Calculated properties

PET-OMat-S (machine-learned potential) run on Be₂CuScTe₄ (space group No. 121) finished: formation energy = -0.45 eV/atom
rVV10 run on Ge₂SnS₃Se₃ (space group No. 156) finished: formation energy = -0.24 eV/atom
vdW-DF-cx run on AgGaO₂ (space group No. 122) (remark: doubtful: it includes the strain energy of another functional's geometry) finished: formation energy = -1.25 eV/atom
DFT-PBEsol run on Sc₂Cu₂GeSn (space group No. 156) finished: formation energy = -0.63 eV/atom
r2SCAN+D3(BJ) run on K₄SiGeAs₄ (space group No. 23) (remark: doubtful: it includes the strain energy of another functional's geometry) finished: formation energy = -0.55 eV/atom
MACE-MPA-0 (machine-learned potential) run on Nb2Ni (space group I4/mcm) finished: formation energy = -0.18 eV/atom
BEEF-vdW run on Mg₂NbZn₃ (space group No. 123) finished: formation energy = -0.04 eV/atom
r2SCAN+rVV10 run on Th₃Se₃H₃IBr₂ (space group No. 8) finished: formation energy = -1.66 eV/atom